First-principles data

We ran GGA-PBEsol on a single Cu adatom on Cu(111) with Si in a quarter of its top layer (remark: not checked against measurements; the added element's arrangement is assumed) and found that its hopping diffusion barrier E<sub>hop</sub> along the lowest-barrier direction is 0.227 eV. We ran GGA-PBEsol on a single Ir adatom on two layers of pseudomorphic Ir on Ru(0001) (remark: not checked against measurements; the added element's arrangement is assumed) and found that its hopping diffusion barrier E<sub>hop</sub> along the lowest-barrier direction is 0.457 eV. When a single Cu adatom on the W_0.75Si_0.25 top layer of W(110) is calculated with RPBE (remark: not checked against measurements; the added element's arrangement is assumed), the hopping diffusion barrier E<sub>hop</sub> along the lowest-barrier direction is 0.405 eV and the barrier for replacement of a surface-layer atom by the adatom (exchange process) is 0.487 eV. We ran GGA-PBEsol on an isolated Mo adatom on Mo(110) with 0.25 ML of Co substituted into the surface layer (remark: not checked against measurements; the added element's arrangement is assumed) and found that its hopping diffusion barrier E<sub>hop</sub> along the lowest-barrier direction is 1.204 eV and its barrier for replacement of a surface-layer atom by the adatom (exchange process) is 0.811 eV. We ran GGA-PBEsol on a H monomer on Ir(111) (remark: the same calculation in r2SCAN+rVV10 missed its lab check on barriers) and found that its hopping diffusion barrier E<sub>hop</sub> along the lowest-barrier direction is 0.069 eV.